At the DFT-r2SCAN level, AlBe2MgN3 (P63mc, No. 186) (window: 770 1100) shows a frequency of the strongest IR mode between 770 and 1100 cm⁻¹ of 988 cm-1, an integrated molar absorption coefficient of the strongest IR line from 770 to 1100 cm⁻¹ of 738 km/mol per formula unit, a ΣI_IR/V (770–1100 cm⁻¹) of 12.67 km/mol per Å³, an intensity of the strongest IR band in the 770–1100 cm⁻¹ region relative to the total IR intensity at all frequencies of 10 % and a highest Γ-point phonon frequency without LO–TO splitting of 1089 cm-1.